compound	symmetry	method	remark	result
Cs6H2Br3F	C2/m	r²SCAN+rVV10 shifted to the HSE06 gap	-	direct optical absorption onset E_onset at 1 μm⁻¹ 4.38 eV; calculated absorption onset energy minus bandgap 0.13 eV; direct optical absorption onset E_onset at 10 μm⁻¹ 4.76 eV; absorption coefficient at 589 nm from direct transitions 0.00 per μm; ideal solar conversion efficiency of a 0.5 micron thick PV cell without phonon-assisted absorption 0.0 %
ScWB4	P6/mmm	r2SCAN meta-GGA	metallic, and in good metals electrons carry most of the heat	Pugh ratio (K/G) 1.17; longitudinal sound velocity 8.26 km s⁻¹; transverse sound velocity 5.22 km s⁻¹; mean acoustic wave velocity 5.74 km s⁻¹; Debye temperature 817 K; minimal lattice thermal conductivity (k_min) 2.4 W/(m K)